Calculated properties

[r2SCAN meta-GGA] LaYIn6 (space group #123): real relative permittivity (n² − k²) at 633 nm = -19, imaginary part of the dielectric function at 633 nm = 26
[r2SCAN meta-GGA] Zr3GeC2 (space group P63/mmc): real relative permittivity (n² − k²) at 633 nm = 0.87, imaginary part of the dielectric function at 633 nm = 21
[r2SCAN meta-GGA] Zr6MnSe2 (space group #189): real relative permittivity (n² − k²) at 633 nm = 0.79, imaginary part of the dielectric function at 633 nm = 25
[r2SCAN meta-GGA] Ba2Ag3InGa4 (space group P-4m2): real relative permittivity (n² − k²) at 633 nm = -8.8, imaginary part of the dielectric function at 633 nm = 15
[r2SCAN meta-GGA] HfZrC2 (space group #166): real relative permittivity (n² − k²) at 633 nm = 3.4, imaginary part of the dielectric function at 633 nm = 15
[r2SCAN meta-GGA] Eu3Cu2Zn2P4 (space group P-3m1): real relative permittivity (n² − k²) at 633 nm = 16, imaginary part of the dielectric function at 633 nm = 5.2
[r2SCAN meta-GGA] LiCoGe (space group #129): real relative permittivity (n² − k²) at 633 nm = -2.7, imaginary part of the dielectric function at 633 nm = 19
[r2SCAN meta-GGA] Co2AuAl3 (space group P4/mmm): real relative permittivity (n² − k²) at 633 nm = 2.3, imaginary part of the dielectric function at 633 nm = 12
[r²SCAN+rVV10] Tl3BiPo (space group #11): real relative permittivity (n² − k²) at 633 nm = 5.3, imaginary part of the dielectric function at 633 nm = 28
[r2SCAN meta-GGA] ScPd3Al2 (space group P4/mmm): real relative permittivity (n² − k²) at 633 nm = -7.8, imaginary part of the dielectric function at 633 nm = 8.0
[r2SCAN meta-GGA] Y4SiTeS2 (space group P2/m): real relative permittivity (n² − k²) at 633 nm = 3.3, imaginary part of the dielectric function at 633 nm = 8.3
[r2SCAN meta-GGA] FrAuGa (space group Cmce): real relative permittivity (n² − k²) at 633 nm = -1.1, imaginary part of the dielectric function at 633 nm = 12
[r2SCAN meta-GGA] Ti2NiC (space group Cmcm): real relative permittivity (n² − k²) at 633 nm = 7.1, imaginary part of the dielectric function at 633 nm = 24
[r2SCAN meta-GGA] Sr2MgPt2Sn3 (space group #8): real relative permittivity (n² − k²) at 633 nm = 0.47, imaginary part of the dielectric function at 633 nm = 16
[r²SCAN+rVV10] Nb2NiTe5 (space group #63): real relative permittivity (n² − k²) at 633 nm = 6.4, imaginary part of the dielectric function at 633 nm = 15
[r2SCAN meta-GGA] Ca2CoGa4Ge2 (space group #139): real relative permittivity (n² − k²) at 633 nm = 5.4, imaginary part of the dielectric function at 633 nm = 21
[r2SCAN meta-GGA] SrMg5Ge3 (space group #63): real relative permittivity (n² − k²) at 633 nm = 23, imaginary part of the dielectric function at 633 nm = 24
[r2SCAN meta-GGA] CaNiP2 (space group #119): real relative permittivity (n² − k²) at 633 nm = -1.8, imaginary part of the dielectric function at 633 nm = 6.9
[r2SCAN meta-GGA] TmNiGa2 (space group #63): real relative permittivity (n² − k²) at 633 nm = -3.0, imaginary part of the dielectric function at 633 nm = 25
[r2SCAN meta-GGA] BaPdAgGe2 (space group I-4m2): real relative permittivity (n² − k²) at 633 nm = -1.7, imaginary part of the dielectric function at 633 nm = 11
[r2SCAN meta-GGA] Dy (dysprosium) (space group #166): real relative permittivity (n² − k²) at 633 nm = -2.4, imaginary part of the dielectric function at 633 nm = 20
[r2SCAN meta-GGA] YSc2GeC (space group #123): real relative permittivity (n² − k²) at 633 nm = 7.0, imaginary part of the dielectric function at 633 nm = 15
[r2SCAN meta-GGA] Y5In2Ga2 (space group Cmce): real relative permittivity (n² − k²) at 633 nm = -3.7, imaginary part of the dielectric function at 633 nm = 13
[r2SCAN meta-GGA] CaCo2Si3 (space group #63): real relative permittivity (n² − k²) at 633 nm = 0.52, imaginary part of the dielectric function at 633 nm = 17
[r2SCAN meta-GGA] Sr5Rh2Zn5 (space group #12): real relative permittivity (n² − k²) at 633 nm = -4.5, imaginary part of the dielectric function at 633 nm = 12
[r2SCAN meta-GGA] Pt12Zn3Ga (space group P4/mmm): real relative permittivity (n² − k²) at 633 nm = 2.0, imaginary part of the dielectric function at 633 nm = 30
[r2SCAN meta-GGA] NbCrB4 (space group #71): real relative permittivity (n² − k²) at 633 nm = -6.8, imaginary part of the dielectric function at 633 nm = 23
[r²SCAN+rVV10] Sn3TeS2 (space group #71): real relative permittivity (n² − k²) at 633 nm = 8.6, imaginary part of the dielectric function at 633 nm = 37
[r²SCAN+rVV10] Y4AsTe2Se (space group #10): real relative permittivity (n² − k²) at 633 nm = -0.13, imaginary part of the dielectric function at 633 nm = 5.0
[r2SCAN meta-GGA] Ca2AuAl7 (space group #99): real relative permittivity (n² − k²) at 633 nm = 2.8, imaginary part of the dielectric function at 633 nm = 34
[r2SCAN meta-GGA] Ir5In2Sn5 (space group #107): real relative permittivity (n² − k²) at 633 nm = 8.4, imaginary part of the dielectric function at 633 nm = 16
[r2SCAN meta-GGA] NbGe (space group #19): real relative permittivity (n² − k²) at 633 nm = 3.5, imaginary part of the dielectric function at 633 nm = 23